Fe2PtPd (No. 139), (100) face, 5.7 Å film; PBE; work function 4.7 eV
In3PAsSb (Cm); PBEsol; volume 29 A^3/atom
ordered In0.5Al0.5N (No. 156); PET-OMAD-S (machine-learned potential); volume 13 A^3/atom
Sr2SnTiO6 (P4/mmm); PBEsol; ΔHf -2.8 eV/atom